Simulation summary

alpha-CoC$_{4}$N$_{6}$, (100) facet, terminated by N (out of 3 N), with a half-occupied layer of C, 2 N (out of 3 N) and Co beneath, from the bulk band edges
functional: r2SCAN meta-GGA
ionization potential: 6.50 eV

CsNiBr3 (P63/mmc), (10-10) surface, ending in Cs over Br, from the bulk band edges
functional: HSE06 hybrid DFT
ionization potential: 6.19 eV

rhombohedral Nb$_{3}$TaLi$_{4}$O$_{12}$ (R3), (10$\bar{1}$0) facet, terminated by 4 O, with Li$_{4}$TaNb$_{3}$O$_{4}$ beneath, from the bulk band edges
functional: r2SCAN meta-GGA
ionization potential: 8.35 eV

In2TeSe4 (I4/m), (110) surface, ending in half a plane of Te over Se, from the bulk band edges
functional: HSE06 hybrid DFT
ionization potential: 5.96 eV

skutterudite IrAs$_{3}$, (110) facet, terminated by 2 As, with Ir$_{2}$As$_{2}$ beneath, from the bulk band edges
functional: HSE06 hybrid DFT
ionization potential: 4.71 eV

BaTi2O5 (C2/m), (100) surface, ending in O over Ba, from the bulk band edges
functional: r2SCAN meta-GGA
ionization potential: 6.12 eV

orthorhombic ScAsO$_{4}$ (Cmcm), (001) facet, terminated by a half-occupied layer of Sc, with O beneath, from the bulk band edges
functional: HSE06 hybrid DFT
ionization potential: 6.88 eV

tetragonal SnTiO$_{3}$, (100) facet, terminated by a half-occupied layer of SnO, with TiO$_{2}$ beneath, from the bulk band edges
functional: HSE06 hybrid DFT
ionization potential: 4.95 eV

tetragonal Tl$_{6}$SCl$_{4}$ (P4/mnc), (101) facet, Cl-terminated, with Tl beneath, from the bulk band edges
functional: HSE06 hybrid DFT
ionization potential: 5.04 eV

monoclinic Sc$_{2}$S$_{3}$ (C2/m), (131) facet, Sc$_{2}$S$_{3}$-terminated, with Sc$_{2}$S$_{3}$ beneath, from the bulk band edges
functional: r2SCAN meta-GGA
ionization potential: 5.75 eV

monoclinic Cd$_{2}$Ge$_{2}$As$_{3}$P (C2), (100) facet, terminated by a half-occupied layer of As, with CdGe beneath, from the bulk band edges
functional: r²SCAN+rVV10
ionization potential: 5.13 eV

RbEr2Cu3S5 (Cmcm), (130) surface, ending in Cu over Rb, from the bulk band edges
functional: HSE06 hybrid DFT
remark: 4f levels left out
ionization potential: 4.84 eV

monoclinic Y$_{2}$CaSe$_{2}$S$_{2}$ (P2/m), (001) facet, terminated by a half-occupied layer of Ca, with Se beneath, from the bulk band edges
functional: r²SCAN+rVV10
ionization potential: 3.68 eV

Sn6SiO8 (F-43m), (100) surface, ending in half a plane of Sn over 2 O, from the bulk band edges
functional: r2SCAN meta-GGA
ionization potential: 4.48 eV

monoclinic Zn$_{2}$O$_{5}$S (C2/m), (100) facet, terminated by 2 O, with Zn beneath, from the bulk band edges
functional: HSE06 hybrid DFT
ionization potential: 8.36 eV

C14H16CdN2O6S (C2/c), (100) surface, ending in 2 H over C2H, H and H, from the bulk band edges
functional: r²SCAN+rVV10
ionization potential: 5.34 eV

cubic HfOS (P2$_{1}$3), (210) facet, O-terminated, with OS beneath, from the bulk band edges
functional: HSE06 hybrid DFT
ionization potential: 7.28 eV

Sr2La2CoW2O12 (R-3m), (0001) surface, ending in Sr over 3 O, from the bulk band edges
functional: r²SCAN+U
ionization potential: 4.20 eV

cubic RuTaAs (F$\bar{4}$3m), (111) facet, As-terminated, with Ru beneath, from the bulk band edges
functional: HSE06 hybrid DFT
ionization potential: 5.57 eV

tetragonal CuAg$_{2}$AsS$_{4}$ (I$\bar{4}$), (101) facet, terminated by a half-occupied layer of Ag, with S beneath, from the bulk band edges
functional: r2SCAN meta-GGA
ionization potential: 5.27 eV

trigonal Bi$_{4}$GeS$_{7}$ (P$\bar{3}$m1), (0001) facet, S-terminated, with Bi, S and Bi beneath, from the bulk band edges
functional: HSE06 hybrid DFT
ionization potential: 6.40 eV

orthorhombic KClO$_{3}$ (Pnma), (011) facet, O-terminated, with K beneath, from the bulk band edges
functional: HSE06 hybrid DFT
ionization potential: 7.66 eV

orthorhombic AlY$_{3}$O$_{6}$ (Cmc2$_{1}$), (010) facet, terminated by 2 O, with O beneath, from the bulk band edges
functional: HSE06 hybrid DFT
ionization potential: 7.95 eV

SrAl2O4 (P63), (10-10) surface, ending in 2 O over O, from the bulk band edges
functional: HSE06 hybrid DFT
ionization potential: 7.24 eV